r2SCAN with spin-orbit coupling predicts that Bi2Mg16Cd7Te23 (space group P1) has a r²SCAN spin-splitting energy ΔE at the VBM of 11 meV, a r2SCAN k-linear spin-splitting coefficient at the VBM of 0.13 eV Å, a proportion of Rashba-type spin texture at the VB edge calculated with r²SCAN of 42 %, a uniaxial share of the spin texture around the valence band maximum, calculated with r2SCAN of 95 % and an overall weight of one spin axis in the VB-edge spin texture with the r2SCAN meta-GGA of 86 %.